Calculations on the reaction MoCp(NO)* → Mo(NO)* + (Cp)* on Mo(111) with harmonic transition-state theory on RPBE//rev-vdW-DF2 yield a log10(k$_{1}$/s⁻¹), forward step, T = 200 °C of 6.1, a log10(k$_{1}$/s⁻¹), forward step, T = 300 °C of 7.2 and a log10(k$_{1}$/s⁻¹), forward step, T = 400 °C of 8.0.
With harmonic transition-state theory on r²SCAN+rVV10//rev-vdW-DF2, we obtain for the reaction CO* → C* + O* on Ir(111) precovered with 3.9 CO per nm² (1.03 nm² cell) (remark: the same calculation in rev-vdW-DF2 missed its lab check on clean surfaces' barriers) a log10(k$_{1}$/s⁻¹), forward step, T = 200 °C of -22.1, a log10(k$_{1}$/s⁻¹), forward step, T = 300 °C of -16.2, a log10(k$_{1}$/s⁻¹), forward step, T = 400 °C of -12.0, a log10(k$_{rev}$/s⁻¹) at 300 °C, per site at unit coverages of -5.7 and a log10 of the reactive sticking probability at 300 °C, assuming no blocking by the layer of -13.6.
With harmonic transition-state theory on optB88-vdW//rev-vdW-DF2, we obtain for SiH$_{4}$(ads) → SiH$_{3}$(ads) + H(ads) on Rh(111) with 1.3 nm⁻² of preadsorbed hexafluoroacetylacetonate (1.57 nm² cell, hfac: hexafluoroacetylacetonate) (remark: the same calculation in rev-vdW-DF2 missed its lab check on clean surfaces' barriers; an adsorbed state may be short-lived; only a state on top of the layer, and a chemisorbed one may have been missed; it may split as it lands; no saddle, as the path falls straight to the products; further bonds break past the saddle) a log10(k$_{1}$/s⁻¹), forward step, T = 200 °C of 12.7, a log10(k$_{1}$/s⁻¹), forward step, T = 300 °C of 12.7 and a log10(k$_{1}$/s⁻¹), forward step, T = 400 °C of 12.7.
Calculations on the reaction SiH2I2* → SiHI2* + H* on Si-terminated C54-TiSi2(111) precovered with 8.8 Br per nm² (1.36 nm² cell) with harmonic transition-state theory on RPBE//rev-vdW-DF2 (remark: the surface itself rearranges; the layer rearranges into a lower form than its reference; the layer has a lower arrangement that the search missed; the barrier may be too high, as the path starts above the reactants' lowest state; counts from the reactant's rearranged layer; the top may be too high, as its layer is in a higher form than the reactant's; the search may have missed a lower arrangement of the layer; may include a further rebuilding of the surface; the layer is metastable; the reactant is unbound in this method, so this means little) yield a log10(k$_{1}$/s⁻¹), forward step, T = 200 °C of -16.3, a log10(k$_{1}$/s⁻¹), forward step, T = 300 °C of -11.2 and a log10(k$_{1}$/s⁻¹), forward step, T = 400 °C of -7.6.
With harmonic transition-state theory on r²SCAN+rVV10//rev-vdW-DF2, we obtain for *CH$_{3}$NCH$_{2}$ → *CH$_{3}$NCH + *H over Ni(111) (remark: the same calculation in rev-vdW-DF2 missed its lab check on barriers) a log10(k$_{1}$/s⁻¹), forward step, T = 200 °C of 12.5, a log10(k$_{1}$/s⁻¹), forward step, T = 300 °C of 12.6, a log10(k$_{1}$/s⁻¹), forward step, T = 400 °C of 12.7, a log10(k$_{rev}$/s⁻¹) at 300 °C, per site at unit coverages of 7.6 and a log10 of the reactive sticking probability at 300 °C of 0.0.
Calculations on the elementary reaction ZrCl$_{4}$(ads) + AlH$_{2}$(ads) → AlH$_{2}$Cl(ads) + ZrCl$_{3}$(ads) on the Al-terminated (110) surface of ZrAl$_{3}$ (D0_23) with harmonic transition-state theory on RPBE//rev-vdW-DF2 yield a common logarithm of the rate constant of the forward reaction in s⁻¹ per site, at 200 °C and unit coverages of 7.6, a common logarithm of the rate constant of the forward reaction in s⁻¹ per site, at 300 °C and unit coverages of 8.5, a common logarithm of the rate constant of the forward reaction in s⁻¹ per site, at 400 °C and unit coverages of 9.1 and a log10(k$_{rev}$/s⁻¹) at 300 °C, per site at unit coverages of 9.5.
Calculations on HI(ads) → H(ads) + I(ads) over Ru(0001) at 2.9 nm⁻² CH$_{2}$CHCH$_{2}$ precoverage (supercell area of 1.02 nm²) with harmonic transition-state theory on optB88-vdW//rev-vdW-DF2 (remark: the same calculation in rev-vdW-DF2 missed its lab check on clean surfaces' barriers) yield a log10(k$_{1}$/s⁻¹), forward step, T = 200 °C of 12.5, a log10(k$_{1}$/s⁻¹), forward step, T = 300 °C of 12.5, a log10(k$_{1}$/s⁻¹), forward step, T = 400 °C of 12.6 and a log10(k$_{rev}$/s⁻¹) at 300 °C, per site at unit coverages of -6.9.
With harmonic transition-state theory on optB88-vdW//rev-vdW-DF2, we obtain for the reaction Cu(Me-amd)* + H* → Cu* + HMe-amd* on Al/Cu-terminated θ-CuAl2(101) (HMe-amd: N,N'-dimethylacetamidine, Me-amd: N,N'-dimethylacetamidinate) (remark: the same calculation in rev-vdW-DF2 missed its lab check on barriers) a common logarithm of the rate constant of the forward reaction in s⁻¹ per site, at 200 °C and unit coverages of -1.2, a common logarithm of the rate constant of the forward reaction in s⁻¹ per site, at 300 °C and unit coverages of 1.3, a common logarithm of the rate constant of the forward reaction in s⁻¹ per site, at 400 °C and unit coverages of 3.0 and a log10(k$_{rev}$/s⁻¹) at 300 °C, per site at unit coverages of 6.8.